Calculated properties

Crystal  Symmetry  Case  Theory  Remark  Result
amorphous gallium-zinc oxide (5:1 Ga:Zn)  -  Ga atom (bonded to 4 O at 1.83 to 1.90 Å) (the 3rd highest in coupling of 3 such), non-defective cell, melt-quench realization 7  LAK on r²SCAN geometries  such values missed their lab check; a learned potential made the glass  NQCC C_Q for Ga-71 -17.8 MHz
H abstraction from adsorbed BHOC(CH$_3$)(CHC(CH$_3$)(O)), giving BOC(CH$_3$)(CHC(CH$_3$)(O))* + H*, on Ir(100)  -  -  harmonic transition-state theory on r²SCAN+rVV10//rev-vdW-DF2  the same calculation in rev-vdW-DF2 missed its lab check on barriers; the saddle is mainly another motion than the bond's breaking  log10(k$_1$/s⁻¹), forward step, T = 200 °C 11.8; log10(k$_1$/s⁻¹), forward step, T = 300 °C 12.0; log10(k$_1$/s⁻¹), forward step, T = 400 °C 12.1; 300 °C reverse rate constant per site at unit coverages, log10(k/s⁻¹) 1.3
LaCl$_3$(10$\bar{1}$0) slab  -  reaction La(SCH3)2* + Cl* → La vacancy + LaCl(SCH3)2(g) at a top La atom (originally bonded to 8 Cl), 1.96 nm² supercell  ωB97M-V//r²SCAN+rVV10  not checked against measurements  etch product desorption energy 6.30 eV
wurtzite GaN  P63mc  Ca on Ga's site next to Sc on Ga's site, charge 0, spin 1/2, about C1 symmetry, nucleus: Ca with 4 N at 2.19 to 2.25 Å, part of the defect, 2.25 Å from the atom with the most spin  DFT-HSE06  -  C$_Q$(⁴³Ca) -3.40 MHz; asymmetry of the EFG tensor 0.49; net unpaired spin inside the atomic Voronoi polyhedron 0.042 electrons; s contribution to the site's PAW-sphere spin magnetisation 0.004 electrons; p-projected spin magnetization within the atom's PAW sphere 0.012 electrons; d-orbital spin population in the atom's PAW sphere 0.027 electrons
quartz (silicon dioxide)  P3$_2$21, #154  complex of S substituting for O and Al substituting for Si, charge 0, spin 1/2, about C1 symmetry, nucleus: S with 1 Si at 2.12 Å and 1 Al at 2.33 Å, part of the defect and with the most spin  r²SCAN on HSE06 geometries  -  quadrupole coupling constant (QCC) eQV_zz/h for sulfur-33 -36.2 MHz; net unpaired spin inside the atomic Voronoi polyhedron 0.805 electrons
gaseous GaC12H33OSi3 in the saturated vapor over solid Ga2(C4H11OSi)2(CH2SiMe3)4 (C4H11OSi has SMILES C[Si](C)(C)C[O-], CH2SiMe3 has SMILES C[Si](C)(C)[CH2-])  -  molecular crystal, space group P-1, 2 formula units per primitive cell  r²SCAN-D4//rev-vdW-DF2  the same calculation in rev-vdW-DF2 missed its lab check on differences between like compounds; melting and decomposition are ignored; this method overstates metal-organics' vapor pressures, on average over tenfold  mole fraction in the saturated vapor at a total pressure of 1 Torr 5.2e-05
amorphous In-Ga-Zn oxide (In:Ga:Zn = 1:3:6)  -  Zn atom (bonded to 4 O at 1.93 to 2.02 Å) (the higher in coupling of 2 such), defect-free, quenched sample 5  LAK on r²SCAN geometries  such values missed their lab check; a learned potential made the glass  ⁶⁷Zn NQCC (C_Q) 26.9 MHz
polar orthorhombic (Pca21) HfO$_2$ with Gd on 6.25% of the cation sites and compensating vacancies on 1.56% of the O sites  -  (111)-oriented film at -3% epitaxial strain, biaxial, one Hf$_{30}$Gd$_2$O$_{63}$ special quasirandom structure, uniform switching through the Pbcm phase, oxygen ions passing through the cation planes  DFT-PBEsol  the same calculation in r2SCAN+rVV10 missed its lab check; real films switch at far lower fields  homogeneous-switching coercive field from the path's steepest slope, forward 15.1 MV/cm; E$_c$,int from the path's maximum slope, backward direction 15.6 MV/cm
wurtzite GaN with Sr on 4.17% of the cation sites and Ti on 4.17% of the cation sites  -  stress-free, one quasi-random Ga44Sr2Ti2N48 cell, lowest unconstrained path found for polarization reversal in 48 formula units  DFT (LDA)  not checked against measurements  ΔE$_{sw}$ (switching barrier) 104.1 meV per formula unit
amorphous InGaZnO_x (In/Ga/Zn molar ratio 4/1/1)  -  O atom (bonded to 3 In and 1 Zn at 2.00 to 2.36 Å), non-defective cell, melt-quench realization 6  r²SCAN with semicore states  such values missed their lab check; a learned potential made the glass  ¹⁷O NMR quadrupolar coupling parameter C_Q 2.86 MHz
the aqueous oxidation of the Si-H bond of Si(SiH3)3-H (a cluster model of silicon) by HO2⁻  -  1 further explicit water, etchant at 1 mol/L, multistep oxidation  DLPNO-CCSD(T)/CBS//B3LYP-D4 plus ωB97M-V/SMD solvation  this method missed its lab check; with so few waters the barrier may be far off  Δ‡G at 25 °C (greatest increase from the reactants or any preceding local minimum) 69.6 kJ mol⁻¹; log10(k$_{Eyring}$/s⁻¹) per bond at 25 °C with 1 mol/L etchant 0.6
aqueous reaction in which H$_2$O$_2$ combined with HF oxidizes the silicon–silicon bond of SiH(SiH$_3$)F-SiH$_3$ (a molecular model of silicon)  -  +3 explicit H2O, [preassociated etchant] = 1 M, stepwise oxidation  ωB97M-V/C-PCM//B3LYP-D4  this method missed its lab check; a structure keeps a stray imaginary mode  Gibbs free energy of the reactant complex relative to the separated reactants at 25 °C 21.5 kJ mol⁻¹
fluorinated wurtzite ZnO(10-10), with 11.9 F per nm²  -  band of the symmetric Zn-F stretch of F bonded to two Zn (4 modes per cell), 1.3 nm² surface cell  DFT-PBEsol  -  d$_{avg}$ of the bonds involved in the stretching mode 1.943 Å
rhodium aluminide  Pm$\bar{3}$m, #221  Ge diffusion by exchange with a vacancy, on the Al sublattice, in a pair with one Al vacancy  RPBE on r²SCAN geometries  not checked against measurements  E$_b$(solute–vacancy), with E$_b$ > 0 for attraction 0.37 eV
SiO$_2$/Si(001) system with nitrogen incorporation  -  N atom (bonded to 3 Si at 1.73 to 1.83 Å; 3.2 Å from the defect's centre; 0.3 Å into the amorphous SiO2 from the interface) at a Si dangling bond (backed by three Si) with N in place of the Si (charge 0; 1.8 Å into the Si from the interface) in a stack  HSE06 ΔSCF  atoms' shifts narrowly missed their lab check; one small model of the interface  N 1s peak position in binding energy (zero at the Si VBM, one-point experimental calibration) 397.54 eV
H transfer to the surface (Si$_3$H$_8$* → SiH$_3$SiH$_2$SiH$_2$* + H*) on the Si-terminated Mo$_3$Si(110) slab with a preadsorbed Br layer of 7.4 atoms nm⁻²  -  supercell area of 1.35 nm²  harmonic transition-state theory on RPBE//rev-vdW-DF2  the layer rearranges into a higher form than its reference, and a lower one may exist; only an estimate, as no saddle converged  300 °C reverse rate constant per site at unit coverages, log10(k/s⁻¹) 4.2; log10 of the reactive sticking coefficient at 300 °C, neglecting site blocking by the layer -25.9
hydrogenated amorphous silicon carbide (SiC:H) with 42% H (modelled as Si40C44H60)  -  reaction Si-Si + HBr → Si-Br + H-Si of one molecule with one Si-Si bond, lowest found in a search over such bonds  PBE0-D3(BJ) on r²SCAN+rVV10 geometries  the same calculation in r2SCAN+rVV10 missed its lab check on reaction energies; the glass is a bond-switching model  net reaction energy E$_{rxn}$ (reference: molecule in vacuum and empty glass matrix, negative values favorable) -0.50 eV
rock-salt magnesia  -  C in an interstitial position, charge state +4, free-carrier scattering neglected, defect concentration 1 × 10²⁰ cm⁻³  r²SCAN + T-matrix and Boltzmann transport  this method missed its lab check on dopants that give free carriers; the defect's scattering is probably a little low  mean phonon scattering rate at 2 THz due solely to defect-induced IFC changes 11 ns⁻¹; mean phonon scattering rate at 3 THz due solely to defect-induced IFC changes 47 ns⁻¹; mean phonon scattering rate at 4 THz due solely to defect-induced IFC changes 140 ns⁻¹; mean phonon scattering rate at 6 THz due solely to defect-induced IFC changes 250 ns⁻¹; mean phonon scattering rate at 8 THz due solely to defect-induced IFC changes 310 ns⁻¹; mean phonon scattering rate at 12 THz due solely to defect-induced IFC changes 360 ns⁻¹
six-coordinated surface site of GaF$_3$(01$\bar{1}$2)  -  top Ga atom (originally bonded to 6 F) carrying 1 TMEDA (TMEDA = tetramethylethylenediamine), 2.01 nm² supercell  r²SCAN+rVV10  -  Bader net atomic charge (NAC) of Ga 2.15 e; total ligand charge from Bader analysis 0.46 e; Δz(Ga), outward positive 0.03 Å; minimum Ga-surface bond length 1.86 Å; number of surface bonds retained by the Ga atom 5
reaction CH3OH* → CH3* + OH* on Ru(0001) precovered with 1.3 dmbd per nm²  -  1.59 nm² cell, dmbd: 2,3-dimethylbutadiene  rev-vdW-DF2  not checked against measurements  energy change of the surface reaction, each species adsorbed on its own -0.85 eV
ordered Hf$_{0.5}$Zr$_{0.5}$O$_2$  Pc, #7  complex of a missing O atom and Mg substituting for Hf, at an O site coordinated by 2 Hf and 2 Zr (mean distance 2.19 Å), magnetic moment 1 μB in charge state -1 and 0 μB in charge state -2, metastable configuration in charge state -1  DFT-r2SCAN  the host also self-traps holes; such barriers missed their lab check, and real ones can be far lower  E$_b$,p (classical, CC diagram, q = -2 before capture) 2.29 eV; Marcus-theory energy barrier to hole capture, initial charge -2 2.29 eV
pristine monoclinic WO$_3$(001) slab after swapping 1.8 O atoms per nm² for 2 Cl atoms each  -  1.08 nm² supercell  r²SCAN+rVV10  -  mean Bader charge of added Cl bonded to 1 W -0.48 e; average Cl-W distance for added Cl with 1 bonded W neighbors 2.312 Å
dissociation of adsorbed CH$_2$CHCH$_2$ into adsorbed CH$_2$CHCH and H on Ni/Si-terminated NiSi(010) (b < a < c setting)  -  -  rev-vdW-DF2  -  d(C–H) at the transition state for the bond being cleaved 1.73 Å; abs(ν$_{imag}$) at the TS, rigid slab 901 cm-1; Bader charge on the adsorbate in the transition state (net) -1.95 e; zero-point energy contribution to the forward activation barrier -0.12 eV
bare Rh(111) surface  -  surface Rh atom (bonded to 9 Rh, and to Mo of the adsorbate; level with the adsorbate-free surface's top heavy atom) beside the adsorbed product of the step MoOCl4 → MoOCl3* + Cl*, surface coverage 1.01 nm⁻²  r²SCAN on r²SCAN+rVV10 geometries  the product may have lower forms  net Bader charge of the rhodium atom in the ground state -0.15 e; final-state partial charge on Rh from Bader analysis, including the charge of the core hole -0.25 e
monoclinic gallia  -  complex of Si substituting for Ga and Li substituting for Ga, charge +1, at a 4-fold site of Ga, C1 symmetry, local vibrational mode: the highest of 3, mainly a stretch of O-Si  RPBE at r²SCAN's lattice  its lab check passed, but had no case like this  harmonic vibrational frequency 960 cm-1
polar orthorhombic (Pca21) ZrO$_2$ with Sc on 12.5% of the cation sites and compensating vacancies on 3.12% of the O sites  -  (111)-oriented film at 0% epitaxial strain, biaxial, one Zr$_{28}$Sc$_4$O$_{62}$ special quasirandom structure, uniform switching through the Pbcm phase, oxygen ions passing through the cation planes  DFT-r2SCAN  the same calculation in r2SCAN+rVV10 missed its lab check; the polar phase is strongly distorted; real films switch at far lower fields  homogeneous-switching coercive field from the path's steepest slope, forward 19.0 MV/cm; E$_c$,int from the path's maximum slope, backward direction 17.5 MV/cm
anatase TiO$_2$(001) with a terminal hydroxyl coverage of 4.7 OH/nm²  -  reaction O-H* + MgCp2 → O-Mg(C5H5)* + CpH (first ligand exchange), 1.28 nm² supercell  rev-vdW-DF2//r²SCAN+rVV10  r2SCAN+rVV10 missed its lab check on barriers; the path ends above the lowest product, and the step's own rise may be far lower  E$_a$,overall incl. desorption (largest energy increase from any state to a later one) 0.36 eV
arsenic vacancy near the HfO$_2$/GaAs(110) interface  -  5.0 Å deep in GaAs, measured from interface 1 (upper (110) face of GaAs against HfO$_2$), 4 Ga neighbours  HISS  one site in one model; the same calculation in HSE06 missed its lab check  effective correlation energy U (negative for negative-U behavior), charge state +2 -0.29 eV; effective correlation energy U (negative for negative-U behavior), charge state +1 1.05 eV; effective correlation energy U (negative for negative-U behavior), charge state 0 0.03 eV
copper  Fm$\bar{3}$m, #225  complex of a monovacancy and N in an interstitial position  DFT-r2SCAN  -  defect relaxation volume (216-site supercell) 3.8 Å^3; distance from the point-defect atom to the closest copper atom 1.89 Å; d(N–vac) 1.64 Å; Q$_{Bader}$(N), defect atom -1.16 e
MgZn3Se4  P-43m  interstitial Mo, an ordered alloy  r²SCAN with HSE06 band edges  a lower state may be missing; less sure for a partly filled d or f shell; the host's gap may be too narrow  (+2/+1) level relative to the valence band maximum 1.47 eV; (+2/+1) level's depth below the conduction band minimum 1.17 eV; (+1/0) level relative to the valence band maximum 2.23 eV; (+1/0) level's depth below the conduction band minimum 0.41 eV
elementary step Ta(CH$_3$)$_3$Cl$_2$* → Ta(CH$_3$)$_3$Cl* + Cl* on TaSi$_2$(10$\bar{1}$2) (Si termination) with N(CH$_3$)$_2$ pre-adsorbed at 3.9 per nm²  -  supercell area of 1.53 nm²  harmonic transition-state theory on RPBE//rev-vdW-DF2  may be too fast, as any rise to the separated fragments isn't counted; the reactant is unbound in this method, so this means little  log10(k$_1$/s⁻¹), forward step, T = 200 °C -10.6; log10(k$_1$/s⁻¹), forward step, T = 300 °C -6.7; log10(k$_1$/s⁻¹), forward step, T = 400 °C -3.9
silicon (100) surface, initially bare with p(2×2) buckled dimers, after adsorption of 5.1 × 10¹⁴ HBr molecules/cm²  -  reaction HBr(g) → HBr(surface, split or whole), 1.18 nm² supercell  RPBE//r²SCAN+rVV10  r2SCAN+rVV10 missed its lab check on metals; a rebuilt layer, which a real surface needn't reach  mean ΔE$_{rxn}$ from 3.4 nm⁻² up to this coverage -0.36 eV